Computed values

| formula | space group | case | theory | remark | result |
|---|---|---|---|---|---|
| orthorhombic BaB2Se4 | No. 66 | H at an interstitial site | r²SCAN+rVV10 with HSE06 band edges | - | transition level above valence band (+1/0) 1.08 eV; transition level below conduction band (+1/0) 1.46 eV; transition level above valence band (0/-1) 1.17 eV; transition level below conduction band (0/-1) 1.37 eV |
| ZnBe3Te4 | P-43m | Be vacancy | r²SCAN with HSE06 band edges | - | transition level above valence band (0/-1) 0.42 eV; transition level below conduction band (0/-1) 2.29 eV; transition level above valence band (-1/-2) 0.82 eV; transition level below conduction band (-1/-2) 1.89 eV |
| tetragonal rubidium niobate (RbNbO3) | No. 99 | Mo substituting for Nb | DFT-HSE06 | further charges may be stable | transition level above valence band (+1/0) 2.26 eV; transition level below conduction band (+1/0) 0.80 eV |
| hexagonal SrCuAs (strontium copper arsenide) | No. 194 | H at an interstitial site | DD-RSH-CAM | - | transition level above valence band (0/-1) 0.00 eV; transition level below conduction band (0/-1) 0.64 eV |